Simulation summary

KO12Sb3Zn4 (space group R3, rhombohedral) by DFT-r2SCAN → static relative permittivity ε_s entering the polaron model 9.7